Formula	System	Theory	Remark	Formation energy E$_f$ [eV]
tetragonal BiOBr	neutral bismuth monovacancy, pure-element reservoirs, 24-atom supercell	r2SCAN-L	doubtful: it includes the strain energy of another functional's geometry	6.64